Simulation summary

ordered Sr0.5Ca0.5Si2 (space group P-3m1, no. 164)
functional: DFT-r2SCAN
electronic density of states near the Fermi level (within about 0.2 eV): 0.162 states/eV per atom
isotropically averaged Drude plasma energy: 2.948 eV
bare in-plane plasma frequency ω_p,ab: 3.195 eV
mean ρ_0 × λ over crystal directions: 39.76 10⁻¹⁶ Ω m²
ab-plane ρ × λ: 33.82 10⁻¹⁶ Ω m²
ρλ along the c-axis: 61.29 10⁻¹⁶ Ω m²

YCu2Sn (space group Fm-3m, no. 225)
functional: PET-OMAD-S (machine-learned potential)
remark: without LO-TO splitting
maximum zone-center phonon frequency (no LO-TO splitting): 187 1/cm

LiLuAg (space group P-62m, no. 189)
functional: DFT-PBEsol
cell volume per atom: 20.3 A^3/atom

SrSnSeTe (space group Pmm2, no. 25)
functional: optB88-vdW
computed bandgap energy: 0.51 eV

ZnFeSe2 (space group P-4m2, no. 115)
functional: DFT-HSE06
remark: not the ground state
magnetic moment per atom: 1.00 Bohr magnetons per atom

Li3YSb2 (space group P-3m1)
functional: WC
electronic density of states near the Fermi level (within about 0.2 eV): 0.066 states/eV per atom

ZnAu3 (space group Pm-3m)
functional: DFT (LDA)
electronic density of states near the Fermi level (within about 0.2 eV): 0.326 states/eV per atom
mean Fermi speed: 10.09 10⁵ m/s
G_Hill: 22.72 GPa
Hill Young's modulus E_H: 65.36 GPa
C11: 194.2 GPa
C12: 167.2 GPa

LaYV2O8 (space group I-4m2, no. 119)
functional: PET-OMat-S (machine-learned potential)
Tr(κ_L)/3 at 300 K: 4.690 W m-1 K-1
κ_ph(300 K) perpendicular to the c axis: 3.932 W m-1 K-1
c-axis κ_lat at 300 K: 6.205 W m-1 K-1
isotropic average of the lattice thermal conductivity tensor at 300 K in the absence of isotopic disorder: 4.696 W m-1 K-1